DFT results

crystal; case; method; remark; Arrhenius Ea of the forward reaction at 250 °C [eV]; 250 °C rate constant in the forward direction, as log10(k/s⁻¹); log10 of the reverse rate constant in s⁻¹ at 250 °C; −kB d ln k_des/d(1/T) of the gaseous product at 250 °C [eV]; log10 of the desorption rate constant of the gaseous product in s⁻¹ at 250 °C
a-HfO2 with a surface OH coverage of 6.7 per nm²; "reaction C8H17S* + H* → OctSH at a full inhibitor layer of 1-octanethiol (bound by OctSH + OH* → C8H17S* + H2O; 4.2 per nm²), 1.19 nm² cell"; transition-state theory on ωB97M-V//r2SCAN+rVV10; "r2SCAN+rVV10 missed its lab check on layers' densities and losses; one patch of a glass that a learned potential made"; 0.63; 7.4; 3.7; 1.62; 4.4